Computed values

atomic H on the stepped Mo(321) surface, 1.8 H atoms/nm², most stable site / rev-vdW-DF2 / height h of H above the top atoms of the bare surface 1.37 Å / nearest H–Mo separation 1.90 Å / Bader net atomic charge Q(H) -0.44 e
subsurface interstitial H under the Cu(100) surface, 1.7 H atoms/nm², most stable site 2.15 to 4.3 Å deep / rev-vdW-DF2 / height h of H above the top atoms of the bare surface -3.52 Å / nearest H–Cu separation 1.84 Å / Bader net atomic charge Q(H) -0.22 e
interstitial H atom beneath the TaSi2(10-12) surface with Si termination, 1.0 H atoms/nm², most stable site up to 2.15 Å deep / rev-vdW-DF2 / height h of H above the top atoms of the bare surface -1.35 Å / nearest H–Si separation 1.65 Å / nearest H–Ta separation 1.97 Å / Bader net atomic charge Q(H) -0.58 e
interstitial H atom beneath the Al3Ta(110) surface with Al termination, the most weakly bound atom of an adsorbed layer of 10.0 H atoms/nm² (7 per cell), with the others left on the surface, most stable site 2.15 to 5 Å deep / rev-vdW-DF2 / height h of H above the top atoms of the bare surface -3.81 Å / nearest H–Ta separation 1.83 Å / nearest H–Al separation 1.97 Å / distance between H and its nearest H neighbour in the adsorbed layer 4.67 Å / Bader net atomic charge Q(H) -1.06 e
subsurface interstitial H under the Si-terminated tetragonal WSi2(112) surface, the most weakly bound atom of an adsorbed layer of 9.7 H atoms/nm² (8 per cell), with the others left on the surface, most stable site 2.15 to 4.3 Å deep / rev-vdW-DF2 / height h of H above the top atoms of the bare surface -3.58 Å / nearest H–Si separation 1.78 Å / nearest H–W separation 1.84 Å / distance between H and its nearest H neighbour in the adsorbed layer 4.68 Å / Bader net atomic charge Q(H) -0.57 e
atomic H on the Si-terminated PtSi(011) surface, axes b < a < c, 1.3 H atoms/nm², most stable site / rev-vdW-DF2 (remark: run without spin, though it may be magnetic) / height h of H above the top atoms of the bare surface 1.37 Å / nearest H–Si separation 1.50 Å / Bader net atomic charge Q(H) -0.57 e
TS geometry for migration of atomic hydrogen into the RhAl(110) surface terminated by both Al and Rh, 1.3 H atoms/nm², between its most stable site up to 2.15 Å deep and that 2.15 to 4.3 Å deep / rev-vdW-DF2 / height h of H above the top atoms of the bare surface -2.30 Å / nearest H–Rh separation 1.66 Å / nearest H–Al separation 1.79 Å / Bader net atomic charge Q(H) -0.45 e
H/Rh(111), the most weakly bound atom of an adsorbed layer of 10.6 H atoms/nm² (6 per cell), with the others left on the surface, most stable site / rev-vdW-DF2 / height h of H above the top atoms of the bare surface 1.01 Å / nearest H–Rh separation 1.85 Å / distance between H and its nearest H neighbour in the adsorbed layer 2.69 Å / Bader net atomic charge Q(H) -0.13 e
subsurface interstitial H under the ferromagnetic Co(0001) surface, 2.1 H atoms/nm², most stable site 2.15 to 4.3 Å deep / rev-vdW-DF2 / height h of H above the top atoms of the bare surface -2.96 Å / nearest H–Co separation 1.78 Å / Bader net atomic charge Q(H) -0.24 e / change in the slab's magnetic moment -0.6 μB
TS geometry for migration of atomic hydrogen into the CoSi2(110) surface terminated by both Co and Si, 1.2 H atoms/nm², between its most stable site up to 2.15 Å deep and that 2.15 to 4.3 Å deep / rev-vdW-DF2 / height h of H above the top atoms of the bare surface -2.45 Å / nearest H–Co separation 1.58 Å / nearest H–Si separation 1.72 Å / Bader net atomic charge Q(H) -0.47 e
subsurface H_i beneath Al/Ir-terminated IrAl(110), the most weakly bound atom of an adsorbed layer of 9.8 H atoms/nm² (5 per cell), with the others left on the surface, most stable site 2.15 to 4.3 Å deep / rev-vdW-DF2 / height h of H above the top atoms of the bare surface -2.98 Å / nearest H–Ir separation 1.69 Å / nearest H–Al separation 1.93 Å / distance between H and its nearest H neighbour in the adsorbed layer 4.37 Å / Bader net atomic charge Q(H) -0.35 e
the transition state for diffusion of H into the Ir(111) surface, the most weakly bound atom of an adsorbed layer of 15.5 H atoms/nm² (9 per cell), with the others left on the surface, between its most stable site on the surface and that up to 2.15 Å deep / rev-vdW-DF2 / height h of H above the top atoms of the bare surface -0.50 Å / nearest H–Ir separation 1.78 Å / distance between H and its nearest H neighbour in the adsorbed layer 2.31 Å / Bader net atomic charge Q(H) -0.06 e